DFT results

formula & symmetry & system & functional & remark & electron affinity [eV] & measured \\
\hline
α-quartz silicon(IV) oxide & P3$_{2}$21, No. 154 & (0001) facet, film thickness 5.5 Å & DFT (PBE) & - & 4.82 & SiO2 (amorphous): electron affinity 0.9 eV (300 K, approximate) \\
ZB indium monophosphide & - & (110) facet, film thickness 4.2 Å & PBEsol+D3(BJ) & - & 3.68 & electron affinity 4.38 eV (single crystal, (110) face, photoelectric threshold minus gap) \\
SrAgSeF & P4/nmm, No. 129 & (100) facet, film thickness 8.4 Å & HSE06@PBE & - & 2.73 & - \\
ordered In$_{0.75}$Ga$_{0.25}$S & - & two-dimensional (2D) nanosheet & MS2 & doubtful & 4.37 & - \\
ordered Hf$_{0.5}$Zr$_{0.5}$O$_{2}$ & Pmmn, No. 59 & (100) facet, film thickness 7.1 Å & HSE06@PBE & - & 1.48 & - \\
Ga$_{3}$As$_{2}$Sb & Imm2, No. 44 & (010) facet, film thickness 6.3 Å & DFT (PBE) & - & 4.54 & - \\
Sn$_{3}$SSe$_{5}$ & - & two-dimensional (2D) nanosheet & PBEsol+D3(BJ) & doubtful & 5.31 & - \\
6H-ZnS & P63mc & (10-10) surface, 4.4 Å film & HSE06@PBE & - & 3.83 & ZnS (phase not stated): electron affinity 3.9 eV (300 K) \\
Ge$_{4}$H & - & two-dimensional (2D) nanosheet, outermost H replaced by Br & DFT (PBEsol) & - & 5.24 & - \\
Mg2PCl & P3m1 & (11-20) surface, 11.9 Å film & DFT (PBE) & - & 3.46 & - \\
aluminium arsenide & - & (10$\bar{1}$0) surface slab, thickness ≈ 14 Å & PBE+D3(BJ) & - & 3.90 & - \\
ZnTiAs2S8 & C2 & sheet, 1 layer & r²SCAN+D3(BJ) & - & 5.51 & - \\
rhombohedral lanthanum oxide fluoride & - & (0001) facet, film thickness 20.1 Å & DFT (PBEsol) & - & 1.60 & - \\
3R-tungsten(IV) sulfide & - & two-dimensional (2D) nanosheet, 1-layer slab & PBE0@PBE & - & 3.16 & - \\
strontium difluoride & - & (111) surface slab, thickness ≈ 10 Å & r2SCAN meta-GGA & - & 0.87 & - \\
K$_{2}$PtC$_{2}$ & - & (11$\bar{2}$0) surface slab, slab thickness of about 10 Å, indexed in the ordered cell, K atoms nearest the surface replaced with Rb & HSE06@PBE & - & 1.14 & - \\